Calculated properties

rhombohedral ordered HgTe0.8S0.2 in R3m
functional: HSE06+D3
magnetic moment per atom: 0.00 μ_B/atom

monoclinic SrMn4O8 in C2/m
functional: DFT (r2SCAN)
magnetic moment per atom: 0.00 μ_B/atom

crystalline pyrazine (C4H4N2)
functional: r²SCAN+rVV10
magnetic moment per atom: 0.00 μ_B/atom

cubic In3CrO6 in Ia-3
functional: DFT (r2SCAN)
magnetic moment per atom: 0.00 μ_B/atom

tetragonal C4H12NBr in P4/nmm
functional: r²SCAN+rVV10
magnetic moment per atom: 0.00 μ_B/atom

MgZnSe2 in P-4m2
functional: r²SCAN+rVV10
magnetic moment per atom: 0.00 μ_B/atom

La2CCl in R-3m
functional: r²SCAN+rVV10
magnetic moment per atom: 0.00 μ_B/atom

Ba2SrY2Cu2PtO10 in C2/m
functional: r²SCAN+U+rVV10
magnetic moment per atom: 0.00 μ_B/atom

TaNb2B6 in P6/mmm
functional: DFT (r2SCAN)
magnetic moment per atom: 0.00 μ_B/atom

Ba2CoH6 in Fm-3m
functional: DFT (r2SCAN)
magnetic moment per atom: 0.00 μ_B/atom

monoclinic CsCrV2O7 in P2/c
functional: r²SCAN+U
remark: the magnetic order is undecided
magnetic moment per atom: 0.27 μ_B/atom

rhombohedral Ca2Pd3Cu in R-3m
functional: DFT (r2SCAN)
magnetic moment per atom: 0.00 μ_B/atom

tetragonal Cs2Na4Co2O5 in P4_2/mnm
functional: r²SCAN+rVV10
magnetic moment per atom: 0.00 μ_B/atom

orthorhombic CrMnB2 in Amm2
functional: DFT (r2SCAN)
magnetic moment per atom: 0.00 μ_B/atom

Mg3Se2S in P-3m1
functional: DFT (r2SCAN)
magnetic moment per atom: 0.00 μ_B/atom

Li2Al2SiO6 in C222
functional: DFT (r2SCAN)
magnetic moment per atom: 0.00 μ_B/atom

MgFeO(BO3) in Pnma
functional: r²SCAN+U
magnetic moment per atom: 0.00 μ_B/atom

Ra2GaSbS5 in Pnma
functional: r²SCAN+rVV10
magnetic moment per atom: 0.00 μ_B/atom

beta-CoSn3
functional: DFT (r2SCAN)
magnetic moment per atom: 0.00 μ_B/atom

Ni4CuGa3 in P4/mmm
functional: DFT (r2SCAN)
magnetic moment per atom: 0.00 μ_B/atom

tetragonal Ag2HgGeTe4 in I-4
functional: r²SCAN+rVV10
magnetic moment per atom: 0.00 μ_B/atom

marcasite-type ruthenium diphosphide in Pnnm
functional: hybrid DFT (HSE06)
magnetic moment per atom: 0.00 μ_B/atom

tetragonal PtSe in P4_2/mmc
functional: hybrid DFT (HSE06)
magnetic moment per atom: 0.00 μ_B/atom

hexagonal TiCoSi in P-62m
functional: DFT (r2SCAN)
magnetic moment per atom: 0.00 μ_B/atom

monoclinic Ca4AsBr5 in C2/m
functional: DFT (r2SCAN)
magnetic moment per atom: 0.00 μ_B/atom

Fe3P in I-4
functional: DFT (r2SCAN)
magnetic moment per atom: 1.74 μ_B/atom
measured: saturation moment per atom = 1.35 μB

orthorhombic NiSnSb2 in Immm
functional: DFT (r2SCAN)
magnetic moment per atom: 0.00 μ_B/atom

tetragonal Zr3Tc2Zn in P4/mmm
functional: DFT (r2SCAN)
magnetic moment per atom: 0.00 μ_B/atom

rhombohedral LiCuF2 in R-3m
functional: DFT (r2SCAN)
magnetic moment per atom: 0.00 μ_B/atom

K2CuVS4 in Fddd
functional: DFT (r2SCAN)
magnetic moment per atom: 0.00 μ_B/atom

monoclinic Bi2(SeO3)2(SeO4) in C2/c
functional: r²SCAN+rVV10
magnetic moment per atom: 0.00 μ_B/atom

InSiSe3 in P-31m
functional: DFT (r2SCAN)
magnetic moment per atom: 0.00 μ_B/atom